DFT results

We ran r2SCAN on Ga5GeP3S (space group C2221) and found that its crystallographic density Dx is 4.33 g cm⁻³, its formation energy with respect to competing phases is 12 meV per atom and its cohesive energy (E_coh) is 3.58 eV atom⁻¹.

We ran r2SCAN on Li3ClF2 (space group I4/mmm) and found that its magnetic moment per atom is 0.00 μB per atom.

When Y2RuAl (space group Fm-3m) is calculated with a learned potential, Reuss's bound at 300 K, on a structure that the potential relaxed and DFT didn't, the Reuss-averaged bulk modulus BR at 300 K (ML potential) is 89 GPa.

When Zr2Be2SiB (space group Pmmn) is calculated with r²SCAN with the coupling to phonons, the γ (r2SCAN) is 5.22 mJ/(mol K²).

When Li2YP2 (lithium yttrium phosphide) (space group I4/mmm) is calculated with r2SCAN, the calculated bandgap is 0.00 eV.

When intermetallic Y5AlSn2 (space group Cmcm) is calculated with r2SCAN, the crystallographic density Dx is 5.18 g cm⁻³, the formation energy with respect to competing phases is 0 meV per atom, the cohesive energy (E_coh) is 4.54 eV atom⁻¹ and the density of states at the Fermi energy is 0.52 per eV per atom.

We ran PBEsol on HfTaAlC (hafnium tantalum aluminum carbide) (space group P-6m2) and found that its phonon-limited TCR at 300 K is 0.39 % per K.

When gallium oxide (space group Cc) is calculated with r2SCAN, the clamped-ion dielectric permittivity ε(∞) is 3.14, the lowest optical phonon frequency ω_opt(Γ) is 99 1/cm, the highest optical phonon frequency for q → 0 including the nonanalytic term is 811 1/cm and the average polar-mode frequency ⟨ω⟩ is 304 1/cm. Measurements on Ga2O3 (β, C2/m) find an electronic permittivity of 3.6.